transition-state theory with Eckart tunneling on ωB97M-V//ωB97X-D3(BJ) run on gas-phase silylation reaction In(CH3)3 + Si2Cl6 → In(SiCl3)(CH3)2 + SiCl3CH3 (remark: not checked against measurements; a lower saddle may exist) finished: log10 k at 100 °C (high-pressure limit, k in cm³ molecule⁻¹ s⁻¹) = -29.1, log10 k at 200 °C (high-pressure limit, k in cm³ molecule⁻¹ s⁻¹) = -26.4, log10 k at 300 °C (high-pressure limit, k in cm³ molecule⁻¹ s⁻¹) = -24.5, log10 k at 400 °C (high-pressure limit, k in cm³ molecule⁻¹ s⁻¹) = -23.2
LAK on r2SCAN geometries run on anatase TiO2 (I41/amd) with Ta on 3.12% of the Ti sites (9.1×10²⁰ cm⁻³), periodic array of neutral dopants, at the undoped r2SCAN lattice, no spin-orbit coupling (remark: the same calculation in HSE06 missed its lab check) finished: theoretical doping-induced change in the separation of the host-like conduction and valence band edges = 0.067 eV
transition-state theory on RPBE with r2SCAN+rVV10's prefactor run on a single N adatom on Re(0001) (remark: the same calculation in r2SCAN+rVV10 missed its lab check on barriers) finished: hopping rate per path in the easiest direction at 25 °C = 5600 s⁻¹, hopping rate per path in the easiest direction at 100 °C = 400000 s⁻¹, hopping rate per path in the easiest direction at 250 °C = 5.3e+07 s⁻¹, hopping rate per path in the easiest direction at 400 °C = 7.9e+08 s⁻¹
r2SCAN on r2SCAN+rVV10 geometries run on bare, unpassivated (10-10) GaN, Cl atom (bonded to Zr, and to Ga of the surface; one of 4 alike) of intact adsorbed ZrCl4, coverage 1.01 × 10¹⁴ cm⁻² finished: ground-state Bader charge of Cl = -0.65 e, q_Bader(Cl) with the core hole (hole charge included) = 0.03 e, ΔN_Bader of the adsorbate (core-hole state minus ground state, overestimates charge transfer) = 0.28, highest minus lowest initial-state Cl 2p3/2 core-level shift (CLS) among like atoms = 0.16 eV
HSEsol run on rhombohedral LaAlO3 (R-3c), Ca on La's site next to Ca on La's site, in its lowest form at each charge (remark: rough, as the host's stress is far from linear; the supercell may bias an open shell's anisotropy; not checked against measurements) finished: formation energy shift per percent of tensile biaxial (001) strain, q = +1, at EF = EV = 34 meV/%, lowest slope of formation energy vs. tensile strain among defect orientations, uniaxial stress along [100], charge +1, Fermi level at the valence band maximum = -47 meV/%, formation energy change per unit tensile strain under [100] uniaxial stress, highest value over orientations, q = +1, EF at the valence band maximum = 67 meV/%
DFT (PBEsol) run on Ta (Im-3m), randomly placed Nb atoms on Ta sites, 25.0 per 100 lattice sites finished: typical Nb–Nb nearest-neighbor distance = 2.83 Å, typical separation of Nb from its nearest Ta neighbour = 2.82 Å, typical Ta–Ta nearest-neighbor distance = 2.82 Å
B3LYP-D4/C-PCM run on second transition state for Hf–O bond cleavage in Hf(OH)3-OHf(OH)3 (HfO2 cluster model) by HF in aqueous solution, 6 further explicit waters, etchant at 1 mol/L, a path on which the metal first binds the new group; at this point: Hf-O breaks finished: Hf–O(leaving group) distance = 2.962 Å, abs(ν_imag) = 78 1/cm
optB88-vdW//rev-vdW-DF2 run on reaction of adsorbed MoI with adsorbed H to give adsorbed Mo and adsorbed HI on the Si-terminated (110) surface of Mo5Si3 (remark: the same calculation in rev-vdW-DF2 missed its lab check; the path's real top is probably higher; only an estimate, as no saddle converged) finished: energy barrier measured from the isolated adsorbed reactants = 2.75 eV
PBEsol on r2SCAN geometries run on Ni2Si (Pnma, orthorhombic), Fe diffusing by the vacancy mechanism, Ni-site species + V_Ni pair, cell setting with b < a < c (remark: the same calculation in r2SCAN missed its lab check) finished: Ea for diffusion at constant cv = 1.33 eV
optB88-vdW//rev-vdW-DF2 run on the reaction Hf(NH2)Br* → HfBr* + NH2* on Hf/N-terminated HfN(100) (remark: this method puts whole depositions too far uphill) finished: reaction energy with each species adsorbed separately = 1.40 eV
r2SCAN on r2SCAN+rVV10 geometries run on bare monoclinic ZrO2(-111), C atom (in C3H9Si; bonded to 3 H and Si; one of 3 alike) of reacted SiMe3(OMe) (split into C3H9Si (on O) and CH3O (on Zr)), coverage 0.75 per nm² (remark: other products may be lower) finished: ground-state Bader charge of C = -0.71 e, q_Bader(C) with the core hole (hole charge included) = -1.40 e, ΔN_Bader of the adsorbate (core-hole state minus ground state, overestimates charge transfer) = 0.09, highest minus lowest initial-state C 1s core-level shift (CLS) among like atoms = 0.17 eV
ωB97M-V/SMD//B3LYP-D4 run on cleavage of the Si–O bond by H3PO4 in water for the Si(OH)2F-OSi(OH)3 cluster model of SiO2, associative path, 1 extra explicit water, 1 M etchant (remark: this method missed its lab check) finished: relative electronic energy of the pre-reactive complex (separated reactants set to zero) = -77.1 kJ mol⁻¹, electronic energy ΔE of the first TS (formation of the silicon-oxygen bond) with the isolated reactants as zero = -49.3 kJ mol⁻¹, electronic energy of INT1 (adduct) relative to the isolated reactants = -54.8 kJ mol⁻¹, TS2 electronic energy (H transfer, vs. free reactants) = -17.5 kJ mol⁻¹, E_elec rel. to isolated reactants (2nd intermediate, adduct) = -29.3 kJ mol⁻¹, ΔE(TS3, Si–O cleavage) relative to isolated reactants = -22.5 kJ mol⁻¹
DFT (r2SCAN) run on CoSi2 (Fm-3m), cleavage through a sheet of Cu on Co sites in the (111) plane, fluorite-type structure, 2.05 Cu per nm² or 1 per 4 primitive cells of the plane, neutral cell, cut between atomic planes 1.53 Å apart, with Si outermost on both sides, with Cu on the relaxed surface after cleaving finished: vacuum work function (of the face with Cu) = 5.06 eV
r2SCAN+rVV10 run on clean InAs(111)B-2×2, reaction In(CH3)3(g) → In(CH3)2* + CH3* (dissociative adsorption) at two atoms of one trimer (bare As and bare As), 1.92 nm² cell (remark: this method missed its lab check on barriers; other bonds change too) finished: reverse barrier height Eb,rev = 0.98 eV
DFT (LDA) run on tetragonal P42/nmc Hf0.5Zr0.5O2 with Y and P substituting 3.12% and 3.12% of the cations, respectively, fully relaxed Hf15Zr15YPO64 supercell, one special quasi-random structure (remark: not checked against measurements) finished: theoretical energy band gap (counting any defect levels) = 4.18 eV
r2SCAN on HSE06 geometries run on A-La2O3, Ge(La)-F(O) associate, charge +1, spin 1/2, on the O site with 6 La at a mean 2.73 Å, about Cs symmetry, nucleus: F with 5 La at 2.54 to 2.91 Å, part of the defect, 3.3 Å from the atom with the most spin (remark: this charge is never the stable one; in a test radical the isotropic part was over 25% off the all-electron value) finished: a_iso(¹⁹F) = 38.3 MHz, ¹⁹F dipolar hyperfine coupling T (A∥ = A_iso + 2T) = 7.27 MHz
hybrid DFT (HSE06) run on 4H-SiC, N(i)-N(C) associate, hexagonal C site, spin moment 1 μB in charge state +1 and 0 μB in charge state 0, metastable in charge state +1 (remark: such barriers missed their lab check, and real ones can be far lower) finished: Eb,p (classical, CC diagram, q = 0 before capture) = 0.03 eV, ΔEb for h⁺ capture (Marcus), initial charge state 0 = 0.03 eV
HSE06-D3(BJ)//r2SCAN+rVV10 run on bare β-Ga2O3(010), reaction H2 → H* + H* (dissociative adsorption), surface supercell of 1.37 nm² (remark: not checked against measurements; a product with both H on O may be much lower) finished: reaction energy from separated reactants to product = -1.10 eV
r2SCAN with semicore states run on amorphous In-Ga mixed oxide with a molar In-to-Ga ratio of 1:5, O atom (bonded to 3 Ga at 1.87 to 1.98 Å), quenched sample no. 5, free of defects (remark: such values missed their lab check; a learned potential made the glass) finished: ¹⁷O NMR quadrupolar coupling parameter C_Q = 6.66 MHz
rev-vdW-DF2 on r2SCAN+rVV10 geometries run on a-SiC:H with 42 at.% H (modeled as Si40C44H60), reaction Si-H + HBr → Si-Br + H2 of one molecule with one Si-H bond, one typical site, r(Si–H) = 1.49 Å, CN of attacked Si = 2 H + 2 C, CN of leaving H = 1 Si (remark: the same calculation in r2SCAN+rVV10 missed its lab check on reaction energies; the glass is a bond-switching model) finished: energy change on reaction (starting from the free gas and the empty glass, by-product lost to the gas phase, negative if energetically favoured) = -0.12 eV
r2SCAN+rVV10 run on amorphous As2Se3, reaction As-Se + HF → As-F + H-Se of one molecule with one As-Se bond, at one 2.4 Å bond picked as typical, with the attacked As bonded to 3 Se, and the leaving Se to 2 As at an angle of 100° to the bond, with the molecule beside it, before it reacts (remark: a learned potential made the glass) finished: distance of the departing selenium atom from the attacked arsenic atom = 2.40 Å, distance between the attacked As and the F of the molecule = 3.79 Å, interatomic distance between the reacting molecule's F and the migrating H = 0.96 Å, leaving Se–transferred H separation = 4.09 Å
LAK on r2SCAN geometries run on amorphous Ga-Zn mixed oxide with a molar Ga-to-Zn ratio of 1:5, O atom (neighbours Zn at 1.87 Å (which has 2 O), Zn at 1.89 Å (4 O), Zn at 1.89 Å (4 O); 5.05 Å from the defect) at an O vacancy holding one H (charge 0; as H on metal; the missing O was bonded to 2 Ga and 1 Zn; nearest metals Ga at 1.7 Å, Zn at 2.0 Å, Ga at 2.9 Å, Zn at 3.0 Å and Zn at 3.3 Å) (remark: a learned potential made the glass; it may ionize in a larger cell; this form is never the stable one in HSE06) finished: l = 0 component of the spin population in the atom's PAW augmentation sphere = 0.006 electrons, on-site p spin magnetisation within the PAW radius = 0.033 electrons
HSE06 ΔSCF on r2SCAN+rVV10 geometries run on Ge(100)(2×1) with 0.5 ML OH and 0.5 ML H paired on each dimer, with OH confined to one side of the row, Cl atom (in Cl5Si2; bonded to Si; one of 5 alike) of the adsorbed product of the step O-H* + Si2Cl6 → O-Si(SiCl3)Cl2* + HCl (SiCl3 = trichlorosilyl), coverage 0.78 × 10¹⁴ cm⁻² (remark: not checked against measurements; the product may have lower forms) finished: Cl 2p3/2 BE shift (reference: Cl attached to Si in Si2Cl6 vapor) = -1.14 eV
hybrid DFT (HSE06) run on ordered AlSb0.125As0.875 (F-43m, cubic), C(i) center, ordered phase of the alloy (remark: a charge may not be stable; a lower state may be missing; this method missed its lab check) finished: ε(-1/-2) − Ev = 1.59 eV, Ec − ε(-1/-2) = 0.08 eV
RPBE run on Hf at the Σ3 (110) twist grain boundary in bcc Mo, one solute atom per 0.84 nm² (remark: the same calculation in r2SCAN missed its lab check) finished: segregation energy at the most stable site, relative to a substitutional site in bulk Mo (negative = favorable segregation) = 0.04 eV
ωB97M-V/SMD//B3LYP-D4 run on the third intermediate in the aqueous cleavage of the Si-P bond of SiF3-PH2 (a cluster model of phosphorus-doped silicon) by HF2⁻, 3 further explicit waters, etchant at 1 mol/L, associative path; at this point: adduct finished: Si–P(leaving group) Wiberg bond index = 0.42, IAO partial charge of the central Si = 1.94 e, IAO-derived partial atomic charge on the P being displaced = 0.23 e
RPBE run on diffusion of fluorine along the Σ3 (111)[1-10] symmetrical tilt grain boundary in face-centered cubic iridium (remark: the same calculation in r2SCAN missed its lab check) finished: Q ∥ [1-10] (incl. any defect formation) = 2.38 eV, Q ∥ [11-2] (incl. any defect formation) = 2.38 eV, activation energy difference relative to bulk diffusion, along the easiest direction = -0.43 eV, activation energy of the triple product sδD_gb minus that of bulk diffusion (easiest direction) = -0.68 eV
B2GP-PLYP-D3(BJ)//ωB97X-D3(BJ) run on the gas-phase dissociative ionization e⁻ + Zr(NMe2)3(O2CH) → Zr(NMe2)2(O2CH)⁺ + NMe2 + 2 e⁻ (remark: not checked against measurements) finished: thermodynamic threshold energy at 0 K = 9.03 eV
r2SCAN on HSE06 geometries run on rutile (TiO2), Ir(Ti) center, charge +1, spin 1, about D2h symmetry, nucleus: Ti with 6 O at 1.88 to 2.05 Å, 3.61 Å from the atom with the most spin, mean of 4 alike finished: Voronoi spin population of the atom = 0.008 electrons
DFT (PBEsol) run on polar orthorhombic (Pca21) ZrO2 with Y on 12.5% of the cation sites, Si on 6.25% of the cation sites and compensating vacancies on 3.12% of the O sites, stress-free, one quasi-random Zr26Y4Si2O62 cell, single domain, axis 1 the long one and 3 along the polarization as counted from fluorite (remark: not checked against measurements) finished: piezoelectric modulus e33 = -0.61 C/m2, piezoelectric modulus e31 = 0.61 C/m2, piezoelectric modulus e32 = -0.80 C/m2, piezoelectric modulus e15 = 0.18 C/m2, piezoelectric modulus e24 = 0.92 C/m2
r2SCAN+rVV10 run on ferroelectric Pca2_1 HfO2(001) film sandwiched between W(110) electrodes under short-circuit conditions, 8 cation planes thick, bcc W strained to fit the film, abrupt single-domain model, polarization counted from cubic fluorite, with 1 O added for each outermost cation at its top interface, polarized toward the top interface (remark: the same calculation in HSE06 missed its lab check) finished: Schottky barrier for electrons ΦBn (P away from the contact) = 1.77 eV, electron barrier height for polarization directed toward the interface = 1.78 eV, φBp at the interface where P points from the electrode into the film = 3.17 eV, p-type SBH (polarization into the interface) = 3.17 eV
DFT (r2SCAN) run on ScAl (Pm-3m, cubic), In diffusing by the vacancy mechanism, substitutional on the Al site, paired with V_Al (remark: this method missed its lab check; an upper bound) finished: Ea for diffusion at constant cv = 2.67 eV